Simulation summary

Task: estimate the DFT-LDA result for Rb$_2$Ca$_2$AsSb (P4mm).
Answer: G$_H$ 11.37 GPa, Hill Young's modulus E$_H$ 29.24 GPa, second-order elastic constant C$_{11}$ 45.61 GPa, second-order elastic constant C$_{12}$ 5.61 GPa and second-order elastic constant C$_{13}$ 16.16 GPa

Task: estimate the SevenNet-0 (machine-learned potential) result for bismuth aluminum oxide (Bi$_3$AlO$_6$) (R3) (remark: doubtful: the cell is unstable against strain in DFT).
Answer: G$_H$ 15.86 GPa, Hill Young's modulus E$_H$ 44.74 GPa, second-order elastic constant C$_{11}$ 149.0 GPa, second-order elastic constant C$_{12}$ 119.4 GPa, second-order elastic constant C$_{13}$ 55.25 GPa and second-order elastic constant C$_{33}$ 78.24 GPa